the intermediate in the aqueous oxidation of the Si-Sb bond of Si(OH)3-SbH2 (a cluster model of antimony-doped silicon) by H2O2, 3 further explicit waters, etchant at 1 mol/L, multistep oxidation; at this point: adduct by B3LYP-D4/C-PCM => Si-Sb distance (bond to the leaving group) 2.651 Å